Computed values

We ran DFT-r2SCAN on Ba2Cu6PdPt [R-3m] and found that its 5p-projected electron count per Ba site in the occupied bands is 6.0, its DOS-weighted average of E − EF over occupied Ba 5p states is -13.94 eV, its 4d-projected electron count per Pd site in the occupied bands is 9.6, its DOS-weighted average of E − EF over occupied Pd 4d states is -2.58 eV, its 5d-projected electron count per Pt site in the occupied bands is 9.3 and its DOS-weighted average of E − EF over occupied Pt 5d states is -3.24 eV.

When BiO6Rb3Sr2 [C2/m] is calculated with DFT-r2SCAN, the 4p-projected electron count per Rb site in the occupied bands is 6.0, the band center ε_4p − E_VBM of occupied Rb states is -9.92 eV, the 6s-projected electron count per Bi site in the occupied bands is 1.1, the band center ε_6s − E_VBM of occupied Bi states is -7.84 eV, the 6p-projected electron count per Bi site in the occupied bands is 1.2 and the band center ε_6p − E_VBM of occupied Bi states is -2.89 eV.

We ran r2SCAN+rVV10 on C17H19ClN2O3 [C2] and found that its 2p-projected electron count per C site in the occupied bands is 2.8, its band center ε_2p − E_VBM of occupied C states is -5.23 eV, its 1s-projected electron count per H site in the occupied bands is 0.6, its band center ε_1s − E_VBM of occupied H states is -6.12 eV, its 2p-projected electron count per O site in the occupied bands is 4.4 and its band center ε_2p − E_VBM of occupied O states is -4.32 eV.

We ran r2SCAN+rVV10 on VSe2 [R-3m] and found that its 3d-projected electron count per V site in the occupied bands is 3.8, its DOS-weighted average of E − EF over occupied V 3d states is -2.52 eV, its 4p-projected electron count per Se site in the occupied bands is 4.4 and its DOS-weighted average of E − EF over occupied Se 4p states is -3.26 eV.

We ran DFT-r2SCAN on YNi4Zn [Cmmm] and found that its 4d-projected electron count per Y site in the occupied bands is 2.3, its DOS-weighted average of E − EF over occupied Y 4d states is -2.72 eV, its 3d-projected electron count per Ni site in the occupied bands is 8.9, its DOS-weighted average of E − EF over occupied Ni 3d states is -1.74 eV, its 3d-projected electron count per Zn site in the occupied bands is 9.9 and its DOS-weighted average of E − EF over occupied Zn 3d states is -7.30 eV.

When V3Fe [Pm-3n] is calculated with DFT-r2SCAN, the 3d-projected electron count per V site in the occupied bands is 4.0, the DOS-weighted average of E − EF over occupied V 3d states is -1.70 eV, the 3d-projected electron count per Fe site in the occupied bands is 6.8 and the DOS-weighted average of E − EF over occupied Fe 3d states is -2.21 eV.

We ran DFT-r2SCAN on C3P3Ti2V4 [C2/c] and found that its 3d-projected electron count per Ti site in the occupied bands is 2.9, its DOS-weighted average of E − EF over occupied Ti 3d states is -3.15 eV, its 3d-projected electron count per V site in the occupied bands is 3.9, its DOS-weighted average of E − EF over occupied V 3d states is -2.95 eV, its 2p-projected electron count per C site in the occupied bands is 3.3 and its DOS-weighted average of E − EF over occupied C 2p states is -4.19 eV.

When Al2Hf2Zn [C2/m] is calculated with DFT-r2SCAN, the 5d-projected electron count per Hf site in the occupied bands is 3.2, the DOS-weighted average of E − EF over occupied Hf 5d states is -1.84 eV, the 3d-projected electron count per Zn site in the occupied bands is 9.9, the DOS-weighted average of E − EF over occupied Zn 3d states is -7.72 eV, the 3p-projected electron count per Al site in the occupied bands is 2.6 and the DOS-weighted average of E − EF over occupied Al 3p states is -2.90 eV.

We ran DFT-r2SCAN on La5SiSn2 [Pbam] and found that its 5d-projected electron count per La site in the occupied bands is 2.1, its DOS-weighted average of E − EF over occupied La 5d states is -1.50 eV, its 4f-projected electron count per La site in the occupied bands is 0.1, its DOS-weighted average of E − EF over occupied La 4f states is -1.15 eV, its 5s-projected electron count per Sn site in the occupied bands is 1.4 and its DOS-weighted average of E − EF over occupied Sn 5s states is -6.82 eV.

We ran r2SCAN+U on B4Co3O12Pa [C2] and found that its 2p-projected electron count per B site in the occupied bands is 1.0, its band center ε_2p − E_VBM of occupied B states is -5.53 eV, its 2p-projected electron count per O site in the occupied bands is 4.9 and its band center ε_2p − E_VBM of occupied O states is -3.96 eV.

When Al2Ir3V [P4/mmm] is calculated with DFT-r2SCAN, the 3d-projected electron count per V site in the occupied bands is 3.8, the DOS-weighted average of E − EF over occupied V 3d states is -2.35 eV, the 5d-projected electron count per Ir site in the occupied bands is 8.1, the DOS-weighted average of E − EF over occupied Ir 5d states is -3.61 eV, the 3p-projected electron count per Al site in the occupied bands is 2.2 and the DOS-weighted average of E − EF over occupied Al 3p states is -5.16 eV.

We ran DFT-r2SCAN on Li2Se4SnU [P2/m] and found that its 6d-projected electron count per U site in the occupied bands is 2.4, its 5f-projected electron count per U site in the occupied bands is 2.9, its band center ε_5f − E_VBM of occupied U states is -0.90 eV, its 5s-projected electron count per Sn site in the occupied bands is 1.9, its band center ε_5s − E_VBM of occupied Sn states is -5.43 eV and its 5p-projected electron count per Sn site in the occupied bands is 1.7.